crystal; case; method; remark; ¹¹⁵In NMR quadrupolar coupling parameter C_Q [MHz]; EFG asymmetry parameter η
low-density non-crystalline InGaZnO₄ (mass density 5.53 g/cm³); "In atom (with a share of the trapped electrons; neighbours O at 2.07, 2.22, 2.32, 2.58 and 2.60 Å; nearest metal Ga at 2.69 Å; 1.82 Å from the defect) at an O vacancy (charge 0; the missing O was bonded to 2 In and 1 Ga; nearest metals Ga at 1.2 Å, In at 1.8 Å, In at 2.6 Å, Ga at 3.3 Å and Zn at 3.6 Å)"; LAK on r²SCAN geometries; "such values missed their lab check, which had only other elements; a learned potential made the glass"; -387; 0.65